intermetallic CeNiZn (space group P-62m), neutral missing nickel atom (9-fold site), 27-atom cell by r²SCAN => average DOS within approximately ±0.4 eV of the Fermi level 2.083 states/eV per atom
strontium magnesium oxide (SrMg5O6) (space group C2/m) by SevenNet-l3i5+D3(BJ) (machine-learned potential) => cell volume per atom 11 Å^3/atom
La6As3TeSe2 (space group P-1), chlorine atom occupying a selenium lattice site, 1 in 6 by LDA => average DOS within approximately ±0.4 eV of the Fermi level 0.395 states/eV per atom
intermetallic Pt4Cu(1 1 0) surface (space group I4/m), 8.6 Å film by LDA => E_vac − E_F 5.7 eV
rubidium lithium bismuth chloride (RbLi2BiCl6) (space group R-3), (11-20)-oriented surface, 6.6 Å film by BLYP+D3(BJ) (remark: doubtful: it includes the strain energy of another functional's geometry) => surface energy 0.4 J m⁻²
Ca4H6BrCl (space group C2/m) by GLLB-SC (remark: doubtful) => electron effective mass 0.74 m_e
strontium copper zinc germanide (SrCuZnGe2), film, in (100) orientation,, about 9 Å thick (on the ordered crystal's own axes) by HSE06 => E_vac − E_F 3.8 eV
lithium silver bromide (LiAg3Br4) (space group I-42m), cadmium atom occupying a lithium lattice site, 1 in 4 by GGA-PBEsol => substitutional energy 2.8 eV
Sc3Rh4Ga (space group R-3m), Cu substituting for Rh (8-fold site), 1 in 16 by HSE06 => average DOS within approximately ±0.4 eV of the Fermi level 0.283 states/eV per atom
intermetallic Ca2AgIn, film, in (100) orientation,, about 10 Å thick ({110} on the underlying cubic axes) by vdW-DF2 => calculated VBM–CBM gap 0.0 eV
Cd6S2SeTe3 (space group P3m1), neutral antisite tellurium on the sulfur sublattice (site 2 of 2), 36-atom cell by HSE06 => mean radial displacement of the defect's first coordination shell (positive outward) 0.217 Å, maximum change in position of a host atom 0.252 Å
intermetallic Nb2RhCo2(1 0 0) surface (space group P4/mbm), 13.5 Å film by HSEsol => E_vac − E_F 4.1 eV
rubidium gold copper telluride (Rb2AuCuTe2), film, in (100) orientation,, about 8 Å thick (on the ordered crystal's own axes) by GGA-PBEsol => lattice parameter a 5.301 Å, lattice constant b 5.388 Å, average nearest-neighbour interatomic distance 2.870 Å, thickness t measured between outermost atomic centres 4.318 Å
K2MnI5 (space group I4mm), (100) surface, 12.5 Å film by HSE06 => surface energy 0.1 J m⁻²
intermetallic LaScAgGa, film, in (110) orientation,, about 13 Å thick, with Sn for the outermost Ga by HSE06 => calculated VBM–CBM gap 0.0 eV
Cu2SiSe3 (space group Imm2), (010) surface, 11.5 Å film by HISS => ionization potential (IP) 5.3 eV
RhAg2F8 (space group C2/m), (100) surface, 4.8 Å film by GGA-PBEsol => average nearest-neighbour interatomic distance 1.988 Å, separation of the film's two opposite outermost atomic planes 2.723 Å, smallest interatomic separation 1.828 Å
intermetallic TiNb2(0 0 1) surface (space group Cmcm), 11.9 Å film by GGA-PBEsol => average DOS within approximately ±0.2 eV of the Fermi level 1.419 states/eV per atom
MgCdZnO3 (space group P63mc), neutral Cd vacancy, 48-atom cell, from the pure elements by r²SCAN+rVV10 => defect formation energy 5.2 eV
intermetallic Pd12AuIn3 (space group P4/mmm), neutral missing palladium atom (site 3 of 5), 32-atom cell by rev-vdW-DF2 => average DOS within approximately ±0.4 eV of the Fermi level 0.812 states/eV per atom
Mg5YAg6 (space group P2/m), (001) surface, 14.2 Å film by OFR2 => average DOS within approximately ±0.2 eV of the Fermi level 0.420 states/eV per atom
CdHg4SSe4(0 1 0) surface (space group Imm2), 6.5 Å film by r²SCAN => calculated VBM–CBM gap 0.9 eV
intermetallic Sc2AgGa (space group P4/mmm) by r²SCAN+SOC => cell volume per atom 19 Å^3/atom
intermetallic Sc4Rh2AuCu (space group R-3m) by rev-vdW-DF2 => calculated VBM–CBM gap 0.0 eV
intermetallic TaNi7 (space group Fm-3m), neutral missing nickel atom (next to 12 Ni), 32-atom cell, Ta-rich by GGA-PBEsol => defect formation energy 1.8 eV
TlPO4 (space group Cmcm), In substituting for Tl, 1 in 6 by r²SCAN => lattice parameter a 5.424 Å, lattice constant b 8.093 Å, unit cell dimension c 7.092 Å, average bond length at the dopant site (6 nearest neighbors) 2.169 Å, volumetric strain based on volume per atom -1.162 %
NaBaSrO6I (space group F-43m) by WC => Debye temperature from elastic wave velocities 426.4 K
spinel GeCu2O4, nickel atom occupying a copper lattice site, 1 in 8 by BEEF-vdW (remark: not the ground state; doubtful: the moment doesn't fit the electron count, so bands are partly filled on this k-mesh) => total spin magnetic moment of the cell 7.677 Bohr magnetons, largest on-site spin moment 1.479 Bohr magnetons
Mg4Ta3MnN8 (space group R-3m), P substituting for N (next to 3 Mg and 3 Ta), 1 in 16 by GGA-PBEsol (remark: doubtful: the cells may be in different spin or electronic states, so their differences needn't come from the stated change) => spin polarization near E_F 11.97 %, total spin magnetic moment of the cell 3.183 Bohr magnetons, largest on-site spin moment 3.057 Bohr magnetons
ZrNi2Si2 (space group I4/mmm), (100) surface, 5.6 Å film by r²SCAN => average DOS within approximately ±0.2 eV of the Fermi level 0.728 states/eV per atom
intermetallic AgAl6 (space group R-3m) by r²SCAN => lattice parameter a 2.864 Å, unit cell dimension c 47.65 Å
intermetallic CoPt4Ni4(1 0 0) surface (space group I4/mmm), 15.8 Å film by GGA-PBEsol => surface energy 2.5 J m⁻²